Computed values

| compound | case | theory | central-atom-to-ligand Se-N distance [Å] | partial charge on the central Se from IAO population analysis [e] | Bader charge of the central Se atom [e] |
|---|---|---|---|---|---|
| gaseous Se(hmds)2 | hmds: bis(trimethylsilyl)amido | PBE0-D3(BJ) | 1.856 | 0.46 | 0.70 |